First-principles data

* AlN, Ga migration by the interstitial mechanism, wurtzite, charge +3: RPA+ on HSE06's orbitals (remark: this method missed its lab check) energy barrier for diffusion within the (0 0 1) plane 1.55 eV
* Pd(NO3)2 (space group P21/c), (001) surface, ending in O over O, from the bulk band edges: HSE electron affinity χ 4.62 eV